Sc3Cu2 (space group I4/mmm), at 4 GPa | r2SCAN | volume per atom 18.1 A^3/atom
Ag2Al2SSe3 (space group C2, #5) | r2SCAN (remark: doubtful) | harmonic average of the effective mass of holes over crystal directions 0.589 m_e